DFT results

CaZnSn (F-43m) / HSE06 / electronic part of the relative permittivity (ε_el): 15.59 / minimum optical phonon frequency at q = 0: 118 1/cm / wavenumber of the highest vibrational mode at the Brillouin zone center with TO–LO splitting: 212 1/cm
tetragonal ReGaSi (P4/nmm) / r2SCAN+rVV10 / hole effective mass in the heaviest direction: 28.83 m0 / energy separation between the highest and second-highest valence bands at the VBM k-point: 0.12 eV / smallest splitting between the lowest and next conduction bands near the conduction band minimum: 1.47 eV / smallest separation ΔE_min to the next band for near-edge hole states: 0.06 eV / mean effective mass m* of the heavier charge carrier: 0.51 m0 / contrast between electron and hole directions: 15.5
SrAlSiH (P3m1) / r2SCAN / conduction-band effective mass: 0.35 m0
cubic CuS (F-43m) / r2SCAN / ΔH_f: -0.28 eV/atom; vs measured: CuS (hexagonal, P63/mmc): formation enthalpy = -53 kJ/mol
MoSe2O7 (P1) / r2SCAN+rVV10 (remark: without LO-TO splitting) / highest-frequency Γ mode without LO–TO splitting: 991 1/cm
tetragonal BePdF4 (I-4), temperature: 300 / r2SCAN / four-phonon (4ph) share of scattering among the phonons responsible for heat transport at 300 K from the Peierls–Boltzmann equation in r2SCAN: 10 % / phonon mean free path at 50% cumulative lattice thermal conductivity at 300 K (BTE, r2SCAN): 27.6 nm
trigonal SrZn2As2 (P-3m1), start: r²SCAN / G₀W₀@r2SCAN / lowest direct QP gap from one-shot GW starting from r2SCAN: 1.33 eV / offset of the smallest direct gap above the band gap in G0W0 starting from r2SCAN: 0.00 eV
cubic Rb3AgO (Pm-3m) / r2SCAN / atomic volume: 34.8 A^3/atom
orthorhombic W2O5Cl2 (Cmm2) / r2SCAN+U+rVV10 / density: 5.18 g/cm^3 / energy above the lowest-energy combination of other phases: 18 meV/atom
tetragonal NaNb4O6 (P4/mmm) / r2SCAN, from the optical spectrum / ω_p,intra: 3.53 eV
YRhH (P4/mmm) / r2SCAN / magnetic moment: 0.00 Bohr magnetons per atom
rhombohedral Zr2PTe2 (R-3m) / r2SCAN+rVV10 / bandwidth of hyperbolic dispersion: 0.21 eV / CIELAB chroma: 3 / CIELAB lightness: 70 / color coordinate a*: -3 / CIELAB b*: 1 / lowest principal plasma energy: 1.93 eV
orthorhombic Ba2MgP2 (Ibam) / r2SCAN / calculated smallest direct band-gap energy E_g,dir: 0.94 eV
graphite (C) (P63/mmc) / r2SCAN+rVV10 / ΔH_f: 0.00 eV/atom; vs measured: C (diamond, Fd-3m): formation enthalpy = 1.895 kJ/mol (298 K)
trigonal Ba3Ti3O6(BO3)2 (P31m), start: r²SCAN / G₀W₀@r2SCAN / lowest direct QP gap from one-shot GW starting from r2SCAN: 5.20 eV / offset of the smallest direct gap above the band gap in G0W0 starting from r2SCAN: 0.54 eV
trigonal AsTeI (P3m1) / r2SCAN+rVV10 / magnetic moment: 0.00 Bohr magnetons per atom